Simulation summary

When monoclinic ruthenium tetraphosphide (start: r²SCAN) is calculated with G0W0@r²SCAN, the minimum direct G0W0 band gap (r2SCAN starting point) is 1.41 eV and the Eg,dir − Eg (G0W0 on r2SCAN) is 0.16 eV. Measurements on it find a band gap of 0.38 eV (r, CdP4 type, powder, 300 to 500 K, thermal gap, twice the resistivity activation energy, resistivity vs temperature). We ran r²SCAN+rVV10 on Cl1 Mn1 Sb1 Se2 (C2/m) and found that its mass per unit volume is 5.01 g/cm³, its energy relative to competing phases is 10 meV/atom and its E_coh is 3.42 eV atom⁻¹.